DFT results

Task: estimate the DFT-r2SCAN result for AlZr4N2 [Cmcm, #63].
Answer: plasma frequency 3.19 eV, rms Fermi velocity 4.11 ×10⁵ m/s, resistivity times mean free path 20.9 ×10⁻¹⁶ Ω m², lowest plasma frequency 2.04 eV, highest plasma frequency 4.58 eV and resistivity times mean free path along best axis 10.6 ×10⁻¹⁶ Ω m²

Task: estimate the DFT-r2SCAN result for Zn3Cu2 [Fdd2, #43].
Answer: plasma frequency 6.64 eV, rms Fermi velocity 10.1 ×10⁵ m/s, resistivity times mean free path 12.4 ×10⁻¹⁶ Ω m², lowest plasma frequency 6.04 eV, highest plasma frequency 7.29 eV and resistivity times mean free path along best axis 10.6 ×10⁻¹⁶ Ω m²

Task: estimate the DFT-r2SCAN result for MoTa3 [Immm, #71].
Answer: plasma frequency 6.44 eV, rms Fermi velocity 5.63 ×10⁵ m/s, resistivity times mean free path 7.14 ×10⁻¹⁶ Ω m², lowest plasma frequency 5.09 eV, highest plasma frequency 7.66 eV and resistivity times mean free path along best axis 5.01 ×10⁻¹⁶ Ω m²

Task: estimate the r2SCAN+rVV10 result for C45H27EuO6 [P1, #1].
Answer: plasma frequency 0.25 eV, rms Fermi velocity 0.40 ×10⁵ m/s, resistivity times mean free path 444 ×10⁻¹⁶ Ω m², lowest plasma frequency 0.02 eV, highest plasma frequency 0.43 eV and resistivity times mean free path along best axis 150 ×10⁻¹⁶ Ω m²